When a (010) slab of La2Mo2C3 (space group C2/m, monoclinic) (slab thickness = 6.9 Å) is calculated with r2SCAN, the E_surf is 1.63 J/m².

When a (110) slab of Ba2Ca3Ag2 (space group C2/m, monoclinic) (slab thickness = 8.4 Å) is calculated with r2SCAN, the E_surf is 0.51 J/m².

When the (10-10) surface of Pb5CdS6 (space group P-3m1) (3.6 Å film) is calculated with PET-MAD-S 1.6 (machine-learned potential), the E_surf is 0.45 J/m².

When a (11-20) slab of RbK5P2 (space group P3m1, trigonal) (slab thickness = 8.5 Å) is calculated with PBEsol, the E_surf is 0.25 J/m².

When a (010) slab of Ni2Cu (space group C2/c, monoclinic) (slab thickness = 8.6 Å) is calculated with PET-OMat-S (machine-learned potential), the E_surf is 1.89 J/m².

When the (11-20) surface of Ba4PdCuZn2 (space group P-6m2) (4.5 Å film) is calculated with PBEsol, the E_surf is 0.52 J/m².

We ran HSE12s on a (100) slab of Zr3Cr2N5 (space group C2/m, monoclinic) (slab thickness = 4.4 Å) (remark: doubtful: it includes the strain energy of another functional's geometry) and found that its E_surf is 2.36 J/m².

When a (001) slab of perovskite MnTiO3 (slab thickness = 10.2 Å) is calculated with PBEsol (remark: not the ground state), the E_surf is 1.00 J/m².

We ran SOGGA on a (101) slab of ScCr2Ga4 (space group I4/mmm, tetragonal) (slab thickness = 11.8 Å) (remark: doubtful: it includes the strain energy of another functional's geometry) and found that its E_surf is 1.83 J/m².

We ran PBEsol on a (11-20) slab of La3P2S (space group P-3m1, trigonal) (slab thickness = 6.3 Å) and found that its E_surf is 1.32 J/m².

We ran optPBE-vdW on a (110) slab of RuB (space group I41md, tetragonal) (slab thickness = 5.0 Å) (remark: doubtful: it includes the strain energy of another functional's geometry) and found that its E_surf is 3.13 J/m².

We ran PBEsol on a (11-20) slab of KGeO6I (space group P312, trigonal) (slab thickness = 7.6 Å) and found that its E_surf is 0.93 J/m².

When a (100) slab of BaLaAu4 (space group I-4m2, tetragonal) (slab thickness = 4.2 Å) is calculated with r2SCAN, the E_surf is 0.76 J/m².

We ran r2SCAN+D4 on a (0001) slab of Mg2Ga (space group P63/mmc, hexagonal) (slab thickness = 14.4 Å) and found that its E_surf is 0.64 J/m².

When a (11-20) slab of Fe3Co5 (space group P3m1, trigonal) (slab thickness = 6.1 Å) is calculated with PET-OMat-S (machine-learned potential), the E_surf is 2.47 J/m².

When a (10-11) slab of La2PtAl6Si4 (space group R-3m, rhombohedral) (slab thickness = 3.6 Å) is calculated with mBEEF (remark: doubtful: it includes the strain energy of another functional's geometry), the E_surf is 1.15 J/m².